Computed values

formula; space group; system; theory; remark; result
the gas-phase reaction Bi(OiPr)3 → Bi(OiPr)2 + OiPr; -; -; ωB97M(2)//PBE0-D3(BJ); not checked against measurements; bond-breaking enthalpy at 298 K 287.8 kJ/mol
In-Ga-Zn oxide (amorphous, 1:1:2 metal atomic ratio); -; "Zn atom (bonded to 5 O; 2.50 Å from the defect) at interstitial H (charge -1; as a hydroxyl; nearest metals Zn at 2.4 Å, Zn at 2.5 Å, In at 2.7 Å, Zn at 2.8 Å and Zn at 3.3 Å)"; LAK on r2SCAN geometries; "such values missed their lab check; a learned potential made the glass; metals trap two of the electrons, and in HSE06 such forms are almost never as stable as charge +1; includes a lasting rearrangement of the glass"; electric quadrupole interaction constant C_Q(⁶⁷Zn) -32.7 MHz
adsorbate-free (111) surface of CoSi2 with Si/Co/Si as its top three atomic layers; -; "surface Si atom (bonded to 3 Co and 2 Si, and to C of the adsorbate; level with the adsorbate-free surface's top heavy atom; one of 2 alike) beside reacted hexafluorobutadiene (split into C4F5 (on Co and Si) and F (on Si)), surface coverage 0.91 nm⁻²"; RPBE ΔSCF on r2SCAN+rVV10 geometries; "its lab check passed, but had no case like this; other products may be lower"; "Si 2p3/2 XPS peak position on a Fermi-referenced binding-energy scale calibrated with one measured line 99.10 eV; ΔBE(Si 2p3/2) vs. the substrate peak -0.40 eV"
4H-SiC; P63mc; interstitial F next to interstitial O, 4H polytype, charge -1, on the C site with 4 Si at 1.88 to 1.90 Å, atom: F with 3 Si at 1.86 to 1.99 Å, 1 O at 2.21 Å and 5 C at 2.29 to 2.33 Å, part of the defect; HSE06 ΔSCF on r2SCAN geometries; such values missed their lab check, which had only other elements; F 1s core-level binding energy shift relative to substitutional F on the C site in charge state +1 -3.06 eV
interstitial H atom near the interface of Al2O3 with GaN(0001); -; amorphous Al2O3 side of interface 1, 5.1 Å in, GaN Ga face (0001), bonds to 1 O when q = +1, to 1 Al when q = -1; HSE06; "one site in one model; the H stays a proton, with its electrons on the stack's own atoms"; "net spin polarization N↑ − N↓ in charge state 0 1 μB; nearest-neighbor distance of the H atom, to O, charge state 0 1.03 angstrom; IAO atomic charge of H for the defect in charge state 0 0.30 e; largest local magnetic moment by Hirshfeld analysis, on Al, charge state 0 0.31 μB"
electron-induced heterolytic cleavage RuO2F → RuO2⁺ + F⁻ in the gas phase; -; -; B2GP-PLYP-D3(BJ)//ωB97X-D3(BJ); not checked against measurements; reaction threshold energy from thermochemistry at 0 K 10.90 eV
amorphous In-Ga-Zn oxide (In:Ga:Zn = 10:1:1); -; "O atom (neighbours In at 2.13 Å (which has 6 O), In at 2.16 Å (5 O), In at 2.16 Å (6 O), In at 2.23 Å (5 O); 2.61 Å from the defect) at interstitial H (charge -1; as H on metal; nearest metals In at 1.8 Å, In at 2.1 Å, In at 2.8 Å, In at 2.8 Å and In at 2.8 Å)"; HSE06 on r2SCAN geometries; "such values missed their lab check; a learned potential made the glass; usually not the lowest form at this charge"; "oxygen-17 quadrupolar coupling C_Q -1.43 MHz; electric-field-gradient (EFG) asymmetry η 0.53"
amorphous HfO2 with 6.7 OH per 100 Å² of surface; -; "reaction O-H* + Hf(NMe2)4 → O-Hf(NMe2)3* + HNMe2 (Hf(NMe2)4 = tetrakis(dimethylamido)hafnium) at a full inhibitor layer of ethanethiol (bound by EtSH + OH* → C2H5S* + H2O; 3.3 per nm²), less one molecule per cell,, surface cell area 1.19 nm², p = 10 Pa"; transition-state theory on HSE06-D3(BJ)//r2SCAN+rVV10; "not checked against measurements; an unconfirmed saddle; one patch of a glass that a learned potential made; the separated products may be too high; with estimated vibrations"; "log10 of the net turnover frequency in s⁻¹ at 150 °C, neglecting competing reactions 4.1; log10 of the net turnover frequency in s⁻¹ at 250 °C, neglecting competing reactions 4.1; log10 of the net turnover frequency in s⁻¹ at 350 °C, neglecting competing reactions 4.0"
cyclo[C(CH)CCHCHCH] on Si-terminated PtSi(011) (axes b < a < c); -; -; rev-vdW-DF2; -; "Bader charge on the adsorbate (net) -1.34 e; ΔΦ_ads at an area of 1.58 nm² per adsorbate -0.45 eV; highest harmonic wavenumber of the adsorbate 3141 cm^-1"
HF on clean β-Si3N4(10-10); -; molecular adsorption, coverage 0.76 nm⁻²; r2SCAN+rVV10; at best metastable, as a reacted form is lower in r2SCAN+rVV10; "min. d(F–Si), adsorbate F to surface Si 1.99 angstrom; largest Δd(F-H) on adsorption 0.025 angstrom"
amorphous SiO2 with 4.1 OH per 100 Å² of surface; -; "reaction WF6 → WF5* + F* at a full inhibitor layer of (dimethylamino)trimethylsilane (bound by SiMe3(NMe2) + H* → SiC3H9* + C2H7N; 2.8 per nm²), less one molecule per cell,, 1.45 nm² periodic slab model"; ωB97M-V//r2SCAN+rVV10; "not checked against measurements; an unconfirmed saddle; one patch of a glass that a learned potential made; the slab has a lower form"; "energy of the transition state with respect to the separated reactants 0.23 eV; activation barrier from the adsorbed state 0.62 eV; ΔE‡ shift of the TS level by the inhibitor (inhibited − uninhibited, best site on each) -0.10 eV"
gas-phase dissociative ionization e⁻ + SiMe2(OSiMe3)2 → (CH3)3SiOSi(CH3)2OSi(CH2)(CH3)2 + H⁺ + 2 e⁻; -; parent molecule: octamethyltrisiloxane; B2GP-PLYP-D3(BJ)//ωB97X-D3(BJ); not checked against measurements; reaction threshold energy from thermochemistry at 0 K 17.79 eV